Q: What does HISS give for the SnCdTlKTe4 (010) surface (I222, #23) (4.2 Å film)?
A: The theoretical band gap is 1.82 eV.

Task: estimate the DFT (PBEsol) result for NiCo2Ta (R-3m, #166).
Answer: volume 11.6 Å³/atom

Q: What does r²SCAN+D3(BJ) give for the AlZnV4C2 (11-20) surface (P-6m2, #187) (4.3 Å film)?
A: The density of states within about 0.2 eV of the Fermi level is 0.542 states/eV per atom.

Q: What does SOGGA give for the MgRa2F6 (100) surface (I4/mmm, #139) (6.1 Å film)?
A: The ionization energy is 7.39 eV.

Task: estimate the rVV10 result for the (001) surface of CaMgIn (P4/nmm) (16.4 Å film) (remark: doubtful: it includes the strain energy of another functional's geometry).
Answer: surface energy 0.57 J/m2

Task: estimate the DFT (PBEsol) result for Pd substituting for Co (site 2 of 2) in Co4PtNi15 (P4/mmm) (12.5% Pd).
Answer: density of states within about 0.4 eV of the Fermi level 1.368 states/eV per atom, spin polarisation near the Fermi level -66.34 %, net spin moment of the cell 32.72 μB and largest spin moment on one atom 1.824 μB

Task: estimate the r2SCAN meta-GGA result for TaMo3 (C2/m).
Answer: lattice constant a 18.32 Å, lattice constant b 4.493 Å, lattice constant c 3.187 Å, density 12.06 g/cm³, mean distance to the nearest neighbour 2.736 Å and β of the conventional cell 99.99 °

Task: estimate the PET-OMat-S (machine-learned potential) result for Cu4C4N4SeS3 (R3m, #160).
Answer: elastic constant C44 10.80 GPa, highest zone-centre vibration of the computed cell 2186 cm⁻¹, energy of mixing from CuCNS and CuCNSe in the R3m structure 1.679 meV/atom, Poisson's ratio (Hill average) 0.330, longitudinal speed of sound in a polycrystal 4.806 km/s and transverse speed of sound in a polycrystal 2.422 km/s

Task: estimate the r²SCAN+rVV10 result for the point defect Ni_Co (site 1 of 5) in Co5Fe3 (P4mm, #99) (1 in 20).
Answer: density of states within about 0.4 eV of the Fermi level 0.671 states/eV per atom, spin polarisation near the Fermi level -60.29 %, net spin moment of the cell 70.83 μB and largest spin moment on one atom 3.032 μB

Q: What does DFT (PBEsol) give for the neutral point defect V_Co (14-fold site) in Co4Fe3 (I4/mmm, #139) (35-atom cell, Fe-rich)?
A: The defect formation energy is 1.56 eV.

Task: estimate the DFT (PBEsol) result for the Ga2In2S3Se3 (100) surface (C2, #5) (14.3 Å film).
Answer: theoretical band gap 0.40 eV

Task: estimate the BLYP result for a neutral Pt vacancy (site 1 of 2) in TaPt (Pmma) (24-atom cell).
Answer: density of states within about 0.4 eV of the Fermi level 0.628 states/eV per atom

Task: estimate the DFT (PBEsol) result for the Ti5Te4 (101) surface (I4/m, #87) (10.3 Å film).
Answer: work function 3.64 eV

Task: estimate the HSE06 hybrid DFT result for the AlRuTi4N2 (11-20) surface (P-6m2, #187) (5.9 Å film).
Answer: density of states within about 0.2 eV of the Fermi level 0.386 states/eV per atom

Task: estimate the DFT-LDA result for the TaLiO2 (11-20) surface (P63/mmc, #194) (4.3 Å film) (remark: doubtful: it includes the strain energy of another functional's geometry).
Answer: surface energy 2.80 J/m2

Q: What does DFT (PBEsol) give for the Ru4VHf5 (101) surface (P4/mmm, #123) (12.6 Å film) (remark: not the ground state; doubtful)?
A: The surface energy is 2.94 J/m2.

Q: What does DFT (PBEsol) give for the NpAsS (100) surface (P4/nmm, #129) (7.6 Å film)?
A: The work function is 3.78 eV.

Task: estimate the HSE06 hybrid DFT result for the ZnNb4Si (101) surface (P4/mcc, #124) (3.9 Å film).
Answer: theoretical band gap 0.00 eV

Task: estimate the DFT-LDA result for the HfO2 (100) surface (C2/m, #12) (5.2 Å film).
Answer: ionization energy 7.19 eV

Q: What does DD-RSH-CAM give for Zn3As2O6 (P21/c)?
A: The theoretical band gap is 6.63 eV.

Task: estimate the OFR2 result for the Ir4Mg (110) surface (I4/m, #87) (4.3 Å film).
Answer: density of states within about 0.2 eV of the Fermi level 1.040 states/eV per atom

Task: estimate the LAK result for Zr3Ni2PdAl3 (P-62m).
Answer: energy of formation -0.65 eV/atom

Q: What does DFT (PBEsol) give for Cl substituting for Se (site 2 of 4) in KAsSe2 (Cc) (1 in 16)?
A: The theoretical widest gap near the Fermi level is 0.534 eV and the theoretical gap between filled and empty levels is 0.279 eV.

Task: estimate the PBEsol+DMFT result for AlFe5Si4 (P4/mmm, #123).
Answer: largest lasting moment of a d shell in the paramagnet 0.142 μB, largest instantaneous moment of a d shell 1.558 μB and mass enhancement of the quasiparticles 1.261

Task: estimate the r2SCAN meta-GGA result for zincblende InP.
Answer: lattice constant a 5.907 Å
When it is measured, a = 5.873 Å (cubic).

Q: What does DFT (PBEsol) give for the point defect Sn_V in trirutile VTa2O6 (1 in 4) (remark: not the ground state)?
A: The net spin moment of the cell is 9 μB and the largest spin moment on one atom is 1.994 μB.

Task: estimate the HSE06 hybrid DFT result for the neutral point defect V_Se (site 6 of 6) in a sheet of BiScSb2Se6 (20-atom cell, from the pure elements) (remark: doubtful: it includes the strain energy of another functional's geometry).
Answer: defect formation energy 1.76 eV

Q: What does WC give for InHf3 (P63/mmc, #194)?
A: The density of states within about 0.4 eV of the Fermi level is 0.886 states/eV per atom.

Task: estimate the OFR2 result for the neutral point defect Sr_Na (site 1 of 2) in SnSrNa2Cl6 (R3, #146) (30-atom cell, from the pure elements) (remark: doubtful: it includes the strain energy of another functional's geometry).
Answer: defect formation energy -0.90 eV

Task: estimate the optPBE-vdW result for Sn2Ge3 (C2/c, #15).
Answer: density of states within about 0.4 eV of the Fermi level 0.113 states/eV per atom

Q: What does WC give for Mg4La2PtPd (Amm2)?
A: The density of states within about 0.2 eV of the Fermi level is 0.575 states/eV per atom.

Q: What does HISS+SOC give for the neutral point defect V_Se (6-fold site) in ZrCs2Se3 (Cmcm, #63) (24-atom cell)?
A: The theoretical widest gap near the Fermi level is 2.308 eV and the theoretical gap between filled and empty levels is 0.909 eV.